Simulation summary

At the PBE level, NiAg in No. 123 (lattice parameters set to NiCu values) shows an average Fermi velocity of 3.525 10⁵ m/s and a maximum atom-resolved spin moment of 0.039 μB.
According to PBE+D3(BJ), TiS2 in No. 164 (+1.5% (0001) biaxial strain) has an average Fermi velocity of 2.997 10⁵ m/s, an E_strain of 3.724 meV atom⁻¹ and a half-trace of the in-plane stress tensor (compression negative) of 2.447 GPa.
At the LDA level, L12 PdCu3 in Pm-3m (-2% biaxial strain in the (001) plane) (remark: doubtful) shows an average Fermi velocity of 7.162 10⁵ m/s.
According to r2SCAN, ordered YTe0.5Se0.5 in No. 166 (remark: doubtful) has an average Fermi velocity of 4.848 10⁵ m/s.
According to PBE, NbWMo in No. 156 (-1% (0001) biaxial strain) has an average Fermi velocity of 7.705 10⁵ m/s.
According to PBEsol, 4H-Ag (remark: doubtful) has an average Fermi velocity of 12.97 10⁵ m/s.
According to revTPSS, Ru3Ir in No. 25 (+4.5% equibiaxial strain in (001), other strain components zero) (remark: doubtful) has an average Fermi velocity of 4.719 10⁵ m/s.
According to r2SCAN, ordered Ta0.5Nb0.5P in No. 25 (remark: doubtful) has an average Fermi velocity of 3.615 10⁵ m/s.
At the r2SCAN level, CsCl-type CoAl (at a pressure of 5 GPa) (remark: doubtful) shows an average Fermi velocity of 3.076 10⁵ m/s.
According to PBEsol, PtCoO2 delafossite has an average Fermi velocity of 6.354 10⁵ m/s.
According to vdW-DF-C09, Au3Cd in No. 221 (at a pressure of 12 GPa) (remark: doubtful) has an average Fermi velocity of 11.58 10⁵ m/s.
At the LDA level, InBC in P-6m2 shows an average Fermi velocity of 6.881 10⁵ m/s.